* β-Ga2O3, nitrogen at the oxygen position next to germanium at the gallium position, charge 0, at a 4-fold site of Ga and a 4-fold site of O, Cs symmetry, local vibrational mode: the only one, mainly a stretch of Ge-N: r2SCAN meta-GGA (remark: its lab check passed, but had no case like this) harmonic wavenumber shift Δν for ¹⁵N-for-¹⁴N substitution at the defect's nitrogen atom -22.6 cm^-1
* alpha-Al2O3, magnesium at the aluminum position next to carbon at the aluminum position, charge -1, C1 symmetry, local vibrational mode: the 2nd highest of 2: r2SCAN meta-GGA (remark: its lab check passed, but had no case like this) Δω_harm (¹²C→¹³C at defect C) -27.2 cm^-1
* hexagonal La2O3 (#164), germanium at the lanthanum position next to aluminum at the lanthanum position, charge -1, C1 but nearly Cs symmetry, local vibrational mode: the highest of 4, mainly a stretch of O-Al: r2SCAN meta-GGA (remark: its lab check passed, but had no case like this) change in harmonic vibrational frequency on ¹⁸O labelling of one ¹⁶O lying 1.77 Å from the Al of the defect -18.6 cm^-1
* cubic Y2O3 (Ia-3), Ge on Y's site next to N on O's site, charge +1, C1 symmetry, local vibrational mode: the 3rd highest of 4: r2SCAN meta-GGA (remark: its lab check passed, but had no case like this; may lie within the host's longitudinal optical band) harmonic wavenumber shift Δν for ¹⁵N-for-¹⁴N substitution at the defect's nitrogen atom -4.2 cm^-1
* GaP, oxygen at the phosphorus position next to oxygen at the phosphorus position, charge +2, C2v symmetry, local vibrational mode: the 2nd highest of 6 found about its light atoms, shared by the defect's O and O: r2SCAN meta-GGA change in harmonic vibrational wavenumber when oxygen-18 replaces both oxygen-16 atoms of the defect -16.3 cm^-1
* GaSb, hydrogen interstitial defect next to a hydrogen interstitial defect, charge 0, C1 but nearly Cs symmetry, local vibrational mode: the highest of 4, mainly a stretch of H-H: r2SCAN meta-GGA isotope shift of the harmonic frequency on replacing both H atoms of the defect with D -1202.7 cm^-1, harmonic isotopic frequency ratio ω_H/ω_D (D substituted at both H sites of the defect) 1.414
* 4H-SiC, scandium at the silicon position next to boron at the silicon position, 4H polytype, charge -1, Cs symmetry, local vibrational mode: the highest of 4, in a phonon gap: r2SCAN meta-GGA (remark: its lab check passed, but had no case like this) Δω_harm (¹¹B→¹⁰B at defect B) 5.4 cm^-1
* MgO, carbon at the oxygen position, charge +4, C3v symmetry, local vibrational mode: the 2nd highest of 2, 2-fold degenerate: r2SCAN meta-GGA (remark: its lab check passed, but had no case like this) Δω_harm (¹²C→¹³C at defect C) -22.0 cm^-1
* wurtzite ZnO (P63mc), Na on Zn's site next to S on O's site, charge +3, C1 but nearly Cs symmetry, local vibrational mode: the highest of 6 found about its light atoms: r2SCAN meta-GGA (remark: its lab check passed, but had no case like this; further local modes may be missing) harmonic isotope shift for ³²S → ³⁴S at the S atom of the defect -6.9 cm^-1
* GaAs, oxygen at the arsenic position next to boron at the gallium position, charge -1, Cs symmetry, local vibrational mode: the 4th highest of 4: r2SCAN meta-GGA Δω_harm (¹¹B→¹⁰B at defect B) 9.8 cm^-1, Δω_harm (¹⁶O → ¹⁸O at the defect O) -6.5 cm^-1
* zircon (ZrSiO4), hydrogen interstitial defect next to lanthanum at the zirconium position, charge 0, C1 symmetry, local vibrational mode: the highest of 4, mainly a stretch of O-H: r2SCAN meta-GGA (remark: rough, as the stretch pulls hard on its neighbours) Δω_harm (H→D at the defect) -887.3 cm^-1, harmonic H/D frequency ratio with the defect's H replaced by D 1.373, change in harmonic vibrational frequency on ¹⁸O labelling of one ¹⁶O lying 0.99 Å from the H of the defect -10.6 cm^-1
* Ge, oxygen interstitial defect next to a substitutional nitrogen dopant, at the measured lattice, charge -1, C1 symmetry, local vibrational mode: the 4th highest of 4: r2SCAN meta-GGA Δω_harm (¹⁶O → ¹⁸O at the defect O) -13.5 cm^-1
* HfSiO4 (I41/amd), Ti on Hf's site next to interstitial H, charge 0, C1 symmetry, local vibrational mode: the 2nd highest of 3, in a phonon gap: r2SCAN meta-GGA (remark: its lab check passed, but had no case like this) change in harmonic vibrational frequency on ¹⁸O labelling of one ¹⁶O lying 0.98 Å from the H of the defect -21.8 cm^-1
* cubic BAs, hydrogen interstitial defect next to silicon at the boron position, charge 0, C3v symmetry, local vibrational mode: the highest of 4, mainly a stretch of Si-H: r2SCAN meta-GGA Δω_harm (H→D at the defect) -544.1 cm^-1, harmonic H/D frequency ratio with the defect's H replaced by D 1.398, isotopic shift Δν in the harmonic approximation (³⁰Si relative to ²⁸Si at a site 1.53 Å from the H of the defect) -1.3 cm^-1
* AlN, calcium at the aluminum position next to boron at the aluminum position, charge -1, Cs symmetry, local vibrational mode: the highest of 3, mainly a stretch of N-B: r2SCAN meta-GGA Δω_harm (¹¹B→¹⁰B at defect B) 33.0 cm^-1, harmonic ¹⁴N → ¹⁵N isotope shift for an N atom 1.45 Å from the defect B atom -12.4 cm^-1
* alpha-quartz GeO2 (#152), hydrogen interstitial defect next to a missing germanium atom, charge 0, C1 symmetry, local vibrational mode: the 4th highest of 4, mostly of atoms other than the defect's H and O, in a phonon gap: r2SCAN meta-GGA (remark: its lab check passed, but had no case like this) Δω_harm (¹⁶O → ¹⁸O at the defect O) -0.6 cm^-1